Crystal & Symmetry & Case & Theory & Remark & Result \\
\hline
reaction Ta((CH3)3CNH)(NH2)* → Ta((CH3)3CNH)(NH)* + H* on N-terminated ε-TaN(10-11) & - & - & RPBE//rev-vdW-DF2 & this method puts whole depositions too far uphill & reaction energy (each species adsorbed separately) -0.88 eV \\
the fcc Cu(111) / 6.8 N atoms per nm² / hcp Ru(0001) junction & - & listed from the bottom up, matched at 13:12 surface cells, strained by up to 1.4%, each crystal's close-packed rows turned from the last one's by 16° & DFT (PBEsol) & the same calculation in r2SCAN missed its lab check; an idealized interface & work of separation (at the weakest cut) 2.30 J/m² \\
amorphous mixed oxide of indium, gallium and zinc in the atomic proportions 4:1:1 & - & O atom (of those within 4 Å) whose 1s level changes most at an O vacancy holding two H (charge 0) & HSE06 ΔSCF on r2SCAN geometries & not checked against measurements; a learned potential made the glass; some sites include a lasting rearrangement of the glass & core-level O 1s binding-energy shift (relative to its element's mean in the defect-free film, mean over 4 sites) 0.19 eV; core-level O 1s binding-energy shift (relative to its element's mean in the defect-free film, lowest of 4 sites) -0.21 eV; core-level O 1s binding-energy shift (relative to its element's mean in the defect-free film, highest of 4 sites) 0.78 eV; scatter (1σ) of the core-level O 1s binding-energy shift (over 4 sites) 0.43 eV \\
amorphous In-Ga-Zn oxide (In:Ga:Zn = 2:2:1) & - & O atom (neighbours Ga at 1.78 Å (which has 4 O), Zn at 2.00 Å (5 O), In at 2.08 Å (6 O); 3.02 Å from the defect) at interstitial H (charge -1; as H on metal; nearest metals Ga at 1.6 Å, Ga at 2.4 Å, Zn at 2.5 Å, Zn at 3.0 Å and In at 3.5 Å) & HSE06 on r2SCAN geometries & such values missed their lab check; a learned potential made the glass; usually not the lowest form at this charge; includes a lasting rearrangement of the glass; the sign means little, as η is near 1 & quadrupole coupling C_Q of ¹⁷O -4.15 MHz; field-gradient asymmetry η 0.96 \\
zinc blende AlN with La on 25% of the cation sites & - & stress-free, one quasi-random Al36La12N48 cell & HSE06 on r2SCAN+rVV10 geometries & not checked against measurements & energy relative to the wurtzite phase -113.7 meV per formula unit \\
MoF₆ on clean anatase TiO₂(101) & - & undissociated, 0.86 molecules/nm² & HSE06-D3//r2SCAN+rVV10 & not checked against measurements; at best metastable, as a reacted form is lower in r2SCAN+rVV10 & adsorption energy (negative if bound) -0.46 eV \\
reaction MoCpCl* → Mo(Cp)* + Cl* on Mo(110) & - & - & optB88-vdW//rev-vdW-DF2 & the same calculation in rev-vdW-DF2 missed its lab check & activation barrier from the adsorbed reactant 0.39 eV \\
free pair of neutral argon and rhenium atoms & - & lowest-lying state found, unrestricted orbitals & scalar-relativistic r2SCAN & - & expectation value of S² (0.7 Å apart) 0.75; expectation value of S² (0.8 Å apart) 0.75; expectation value of S² (0.9 Å apart) 3.75; expectation value of S² (1 Å apart) 3.76; expectation value of S² (1.1 Å apart) 0.76; expectation value of S² (1.2 Å apart) 0.76 \\
amorphous InGaZnO₄ quenched at 3 K/ps & - & O atom (bonded to 2 In and 1 Ga; 2.44 Å from the defect) at an O vacancy (charge +2; the missing O was bonded to 1 In, 1 Ga and 2 Zn; nearest metals Ga at 1.9 Å, In at 2.1 Å, Zn at 2.5 Å, Zn at 2.5 Å and In at 3.7 Å) & HSE06 on r2SCAN geometries & such values missed their lab check; a learned potential made the glass & quadrupole coupling C_Q of ¹⁷O 5.71 MHz \\
cubic In₄AsP₃ & P4̄3m, no. 215 & ruthenium interstitial defect (Ruᵢ), ordered alloy & r2SCAN+rVV10 & - & distance from the Ru atom to its nearest neighbour, P (charge +2) 2.73 Å; distance from the Ru atom to its nearest neighbour, P (charge +1) 2.34 Å; distance from the Ru atom to its nearest neighbour, P (charge 0) 2.40 Å \\
regular Si-Si bond near the interface of SiO2 on Si(001) under 1.5% biaxial tension & - & 1.5 Å into the Si from interface 1, at a site bonded to 1 O + 3 Si & TASK & one site in one model; shallow levels aren't counted & stable charge across the gap of Si 0.00 e \\
cubic Pt (platinum) & Fm3̄m, no. 225 & self-supporting film (orientation (110), thickness 1.8 nm), 13 monolayers, 300 K, transport along [11̄0], projected onto atomic spheres & DFT (PBEsol) & - & share of the ballistic conductance (layer 7 from the top) 7.8 % \\
an adlayer of CN on Ru(10-15) & - & 1.35 nm² cell & rev-vdW-DF2 & the surface itself rearranges & mean formation energy per adsorbate (11.8 per nm², against CH4(g), NH3(g) and H2(g)) 2.19 eV; mean formation energy per adsorbate (14.8 per nm², against CH4(g), NH3(g) and H2(g)) 2.55 eV; mean formation energy per adsorbate (15.5 per nm², against CH4(g), NH3(g) and H2(g)) 2.62 eV \\
hydrogenated a-SiCN containing 39 atom % H (Si₃₆N₂₂C₂₈H₅₄ supercell) & - & reaction Si-CH3 + HCl → Si-Cl + CH4 of one molecule with one Si-CH3 bond, at one 1.87 Å bond picked for a low transition state and for a low product, with the attacked Si bonded to 2 N and 2 C, and the leaving C to 3 H and 1 Si at angles of 110°, 111° and 113° to the bond & r2SCAN on r2SCAN+rVV10 geometries & the same calculation in r2SCAN+rVV10 missed its lab check on reaction energies; the glass is a bond-switching model & reaction energy (from the free gas and the empty glass, with the by-product removed to the gas, negative if favourable) -1.35 eV \\
Al-terminated Os2Al3-type Os2Al3(001) with a flat, clean surface & - & as-cut d_12 = 1.26 Å, second layer (Os), 1x1 surface unit cell & LAK + Boltzmann transport & the same calculation in r2SCAN missed its lab check on pure metals & diffuseness 1 - p of electron scattering (share of drift momentum lost, 0 if specular) 0.008; added resistivity times thickness per surface of a thick film 0.09 μΩ cm nm; diffuseness 1 - p of electron scattering (share of drift momentum lost, 0 if specular) (before relaxation) 0.003; added resistivity times thickness per surface of a thick film (if it were fully diffuse) 11.24 μΩ cm nm \\
Mo((CH3)3CNH)((CH3)3CN)(NH2) adsorbed on Mo/N-terminated β-Mo2N(001) & - & - & rev-vdW-DF2 & the program warned about an electronic state & shortest bond from adsorbate Mo to surface Mo 2.60 Å; shortest bond from adsorbate N to surface Mo 2.10 Å; longest C-C bond length within the adsorbate 1.54 Å; longest Mo-N bond length within the adsorbate 2.15 Å; longest C-N bond length within the adsorbate 1.50 Å \\
amorphous In-Ga-Zn oxide (In:Ga:Zn = 2:1:2) & - & In atom (neighbours O at 2.02, 2.03, 2.14 and 2.22 Å; nearest metal Zn at 2.97 Å; 2.06 Å from the defect) at an O vacancy (charge +1; the missing O was bonded to 1 In, 1 Ga and 1 Zn; nearest metals Ga at 1.7 Å, Zn at 1.9 Å, In at 2.1 Å, Zn at 3.3 Å and In at 3.4 Å) & LAK on r2SCAN geometries & a learned potential made the glass; this form is never the stable one in HSE06 & net s spin on the atom (in its PAW sphere) 0.016 electrons; net p spin on the atom (in its PAW sphere) 0.024 electrons; net d spin on the atom (in its PAW sphere) 0.010 electrons \\
reaction of ScCl₃ with CH₃OH to form Sc(CH₃O)Cl₂ and HCl in the gas phase & - & - & collision-limit rate theory on ωB97M-V//ωB97X-D3(BJ) & this method missed its lab check on rates; no saddle was found, and the real rate may be far lower; the pair may be trapped as a complex & log10 of an upper bound on the reaction probability per collision (100 °C, high-pressure limit) -0.9; log10 of an upper bound on the reaction probability per collision (200 °C, high-pressure limit) -0.7; log10 of an upper bound on the reaction probability per collision (300 °C, high-pressure limit) -0.6; log10 of an upper bound on the reaction probability per collision (400 °C, high-pressure limit) -0.5 \\
Ge_i in amorphous TiN & - & initial guess: largest voids, structure relaxed, mean across sites & PBEsol on r2SCAN geometries & not checked against measurements; a learned potential made the glass; the glass settled further at some sites & solution energy (against bulk Ge) 0.93 eV \\
gas-phase ion-pair formation e⁻ + acnac → CH3CCHC(O)CH3⁻ + NMe⁺ (rearranged) + e⁻ & - & parent molecule: the neutral radical of the 4-methylamino-3-penten-2-onato ligand & B2GP-PLYP-D3(BJ)//ωB97X-D3(BJ) & not checked against measurements & thermochemical threshold energy at 0 K 10.12 eV \\
4H-SiC & P63mc & Ir on C's site, 4H polytype, quasi-cubic (k) C site, charge +1, no free-carrier scattering, 1e20 defects/cm³, averaged over directions & PBEsol (partly with r2SCAN force constants) + T-matrix and Boltzmann transport & the same calculation in r2SCAN missed its lab check on dopants that give free carriers; the defect's scattering is probably a little low; from a small supercell, whose images affect the defect strongly & lattice thermal conductivity at 300 K (free paths limited by boundaries to 20 nm) 24.2 W/(m K); lattice thermal conductivity at 300 K (free paths limited by boundaries to 100 nm) 52.3 W/(m K); lattice thermal conductivity at 300 K (free paths limited by boundaries to 1000 nm) 86.5 W/(m K) \\
Sn(HO₂)(OH)₄(H₂O)⁻ (aq) & - & octahedral, singlet, ligand bound by 1 O, protonated at O; ligand, in any protonation state: peroxide & ωB97M-V/SMD//B3LYP-D4 with no outer waters & - & HOMO energy -9.322 eV; LUMO energy (may be a diffuse state) 0.456 eV; continuum solvation energy -318.5 kJ/mol; dipole moment (about the center of mass) 5.14 D \\
wurtzite AlN with Mg on 8.33% of the cation sites and Hf on 8.33% of the cation sites & - & stress-free, one quasi-random Al40Mg4Hf4N48 cell & r2SCAN meta-GGA & the same calculation in r2SCAN+rVV10 missed its lab check & optical permittivity perpendicular to c 4.47; optical permittivity along c 4.72 \\
gaseous RhBr4⁻ & - & anion of: rhodium tetrabromide & ωB97M-V//ωB97X-D3(BJ) & a ground state's spin is unsure & ground-state spin multiplicity 3 \\
bare Cu(111) versus hydroxylated monoclinic ZrO2(-111), with 4.5 bridging OH per nm² & - & initial uptake of HfCl4 after the inhibitor ethanol (100 Pa; a layer with a one-molecule gap in each cell wherever it stays), precursor at 10 Pa & transition-state theory on r2SCAN+rVV10 (no better than guessing on published processes) & this method missed its lab check on sticking probabilities; first steps on ideal surfaces, not a film's selectivity; the limits are for a further step that takes 1 s or no time; this approach missed its lab check on selectivity; uptake on ZrO2 may be too high & lower limit of log10 of the uptake rate on Cu(111) over that on ZrO2 (150 °C) -3.0; upper limit of log10 of the uptake rate on Cu(111) over that on ZrO2 (150 °C) 0.0 \\
SiCl₄ on a fluorinated bixbyite Y₂O₃(111) slab with 3.1 F in bridging sites per nm² & - & undissociated, 0.52 molecules/nm² & HSE06-D3//r2SCAN+rVV10 & not checked against measurements; at best metastable, as a reacted form is lower in r2SCAN+rVV10 & adsorption energy (negative if bound) -1.93 eV \\
pseudomorphic Nb film on Pd(100) & - & - & DFT (PBEsol) & the same calculation in r2SCAN+rVV10 missed its lab check on wetting; the program warned about an electronic state & binding energy per atom of the first monolayer against free atoms (positive if bound) 7.67 eV \\
gas-phase dissociation SiH2(NMe2) → SiH2 + NMe2 & - & - & r2SCAN-D4//ωB97X-D3(BJ) & not checked against measurements & bond dissociation energy at 0 K 3.10 eV \\
monoclinic HfO2 & P21/c & interstitial H next to interstitial O, charge -1, C1 symmetry, local vibrational mode: the 2nd highest of 3, a bend or wag of H across its bond to O & HSE06 at r2SCAN's lattice & - & harmonic wavenumber 1044 cm-1 \\
amorphous mixed oxide of indium, gallium and zinc in the atomic proportions 1:2:1 & - & O atom (bonded to 2 In and 1 Ga; 2.54 Å from the defect) at an O vacancy holding one H (charge -1; as H on metal; the missing O was bonded to 3 Ga; nearest metals Ga at 1.4 Å, Zn at 2.0 Å, Ga at 2.3 Å, Zn at 3.0 Å and Ga at 3.2 Å) & r2SCAN meta-GGA & not checked against measurements; a learned potential made the glass; metals trap two of the electrons, and in HSE06 such forms are almost never as stable as charge +1; without the cell's charged background, about 0.2 eV higher per unit of positive charge; with the core hole its sign may differ & initial-state O 1s binding-energy shift (relative to its element's mean in the defect-free film) -0.13 eV; initial-state O 1s binding-energy shift (relative to the same atom without the defect) 0.12 eV \\
the reaction ScHI2* → ScI2* + H* on Al/Sc-terminated Al3Sc(111) & - & - & harmonic transition-state theory on rev-vdW-DF2 & this method missed its lab check on barriers & log10 of the forward rate constant in s⁻¹ (200 °C) 11.3; log10 of the forward rate constant in s⁻¹ (300 °C) 11.7; log10 of the forward rate constant in s⁻¹ (400 °C) 11.9; log10 of the backward rate constant in s⁻¹ (300 °C, per site at unit coverages) 11.3 \\
polar orthorhombic (Pca21) ZrO2 with Sr on 3.12% of the cation sites and compensating vacancies on 1.56% of the O sites & - & (111) film at +3% biaxial strain, one quasi-random Zr31SrO63 cell, uniform polarization reversal with the polar and spacer layers swapping roles & HSE06 on r2SCAN+rVV10 geometries & - & calculated band gap (at the transition state) 5.27 eV \\